Crystal  Symmetry  System  Functional  Remark  Result  measured
α-cristobalite GeO$_2$  -  (001) face, 7.2 Å thin film  SCAN  -  electron affinity (EA) 5.61 eV  -
rock-salt AgCl  Fm-3m  (001) surface, 10.9 Å film  DFT-PBEsol  -  average nearest-neighbor distance 2.693 Å; slab thickness d between the centres of the outermost atoms 8.349 Å; minimum atomic pair distance r$_{min}$ 2.667 Å  -
Ge3N4  P31c  neutral N vacancy (site 3 of 4), 28-atom cell  DFT-HSE06  doubtful: the run may have ended in a false, metastable or unconverged electronic or spin state  computed largest gap near E$_F$ 1.395 eV; computed energy separation between the highest filled and lowest empty states 0.000 eV; net spin magnetisation per cell 0.000 μ_B; highest spin magnetic moment among all atomic sites 0.000 μ_B  -
YInN2  P4/mmm  (110) surface, 4.8 Å film  DFT-PBEsol  -  surface energy per unit area 0.91 J/m²  -
Mg$_2$ZnO$_3$  P-6m2  Cu-on-Mg substitution (site 2 of 3), doped with 25% copper  DFT-r2SCAN  -  computed largest gap near E$_F$ 0.283 eV; computed energy separation between the highest filled and lowest empty states 0.000 eV  -
HgTe  F-43m  (110) face, 11.8 Å thin film  DFT-r2SCAN  -  E$_{vac}$ − E$_{VBM}$ 5.12 eV  HgTe (F-43m): ionisation energy = 5.5 eV (photoelectric threshold)
Ga$_4$Al$_2$As$_5$N  Pm  Hg-on-Ga substitution (site 2 of 4), 1 out of 8  DFT-r2SCAN  -  a-axis lattice constant 6.689 Å; lattice constant b 3.858 Å; unit cell dimension c 9.586 Å; mean dopant–neighbour distance over the 4 closest atoms 2.553 Å; relative variation of the volume per atom 1.515 %  -
θ-Al2O3  C2/m  (001) surface, 21.9 Å film  DFT-PBEsol  -  E$_{vac}$ − E$_{VBM}$ 6.63 eV  -